DFT results

When wurtzite Si0.5Ge0.5 in P63mc is calculated with LDA, the cell volume per atom is 20.6 Å3/atom. We ran LAK on MoN2Ta in P-6 and found that its electronic density of states near the Fermi level (within about 0.4 eV) is 0.500 states/eV per atom.